DFT results

- Cu2As (space group P4/nmm): GGA-PBEsol lattice parameter a 3.748 Å, c 5.847 Å; vs measured: a = 3.788, c = 5.942 Å (Cu2Sb type)
- GeSi2C2Sn (space group P3m1): GGA-PBEsol lattice parameter a 3.481 Å, c 8.841 Å, crystal density 4.860 g/cm3, mean nearest-neighbor separation 2.055 Å, min. internuclear distance 1.872 Å